Task: estimate the AK13 result for BaCa4Te2Se3 (Cm).
Answer: computed band gap 3.10 eV

Task: estimate the PBEsol result for VCsI₃ (P6₃/mmc) (remark: not the ground state).
Answer: computed band gap 0.33 eV

Task: estimate the HSE06+D3(BJ) result for TiZrS₄ (P2/m).
Answer: computed band gap 1.02 eV

Q: What does HSE06 give for a CuFeZr₃(100) slab (C2/m) (15.7 Å film)?
A: The computed band gap is 0.00 eV.

Task: estimate the HSE06 result for Mo₂CrW₂ZrN₆ (P312).
Answer: computed band gap 0.00 eV

Task: estimate the PBEsol+DMFT result for the (11-20) surface of TaNiGa (P-6m2) (4.1 Å film).
Answer: computed band gap 0.00 eV

Task: estimate the r2SCAN result for Ti₆SnGePt (P6̄).
Answer: computed band gap 0.00 eV

Q: What does LDA give for MoGaO₄F (P4/nmm)?
A: The computed band gap is 2.85 eV.

Task: estimate the PBEsol result for Al₆B₂N₂AsP₅ (P1) (remark: doubtful: it relaxed to a cell whose proportions differ from the given one's by over 8%).
Answer: computed band gap 0.03 eV

Task: estimate the r2SCAN result for a thin (112̄0)-oriented layer of WTa₂ZrC₄ (about 8 Å thick, with V for the outermost Ta).
Answer: computed band gap 0.00 eV

Q: What does HSE12s give for Ga₂InTeSe₂ (Cm)?
A: The computed band gap is 1.30 eV.

Q: What does optPBE-vdW give for a Ca₃SrGe₂(110) slab (Pmc2₁) (12.8 Å film)?
A: The computed band gap is 0.18 eV.

Task: estimate the HSE06 result for Nb₃HfCN₂ (Imm2).
Answer: computed band gap 0.00 eV

Task: estimate the HSE06 result for an Al₃CuRu₂(101) slab (P4/mmm) (11.4 Å film).
Answer: computed band gap 0.00 eV

Q: What does PBEsol+DMFT give for an AlGaTi(001) slab (I4₁/amd) (6.0 Å film)?
A: The computed band gap is 0.00 eV.

Q: What does r2SCAN give for the (010) surface of Ti3Ru (Cmcm) (17.7 Å film)?
A: The computed band gap is 0.00 eV.

Q: What does LDA give for BaAuNiSn2 (P4/nmm)?
A: The computed band gap is 0.00 eV.

Q: What does r2SCAN give for Pb₂Fe₃Ge (P6̄m2)?
A: The computed band gap is 0.00 eV.

Q: What does HSE06 give for the (001) surface of IrCu (P4/nmm) (14.0 Å film)?
A: The computed band gap is 0.00 eV.

Task: estimate the r2SCAN+D3(BJ)-ATM result for strontium iodide (Pbca).
Answer: computed band gap 4.51 eV

Task: estimate the HSE06 result for BeZnS2 (I-42d).
Answer: computed band gap 4.15 eV

Q: What does HSE06 give for Cd₃Gd (P6₃/mmc)?
A: The computed band gap is 0.00 eV.

Q: What does r2SCAN give for a CrMoWC₃(112̄0) slab (P3m1) (4.3 Å film)?
A: The computed band gap is 0.00 eV.

Q: What does HSEsol give for AgBS₂ (C2/c)?
A: The computed band gap is 2.46 eV.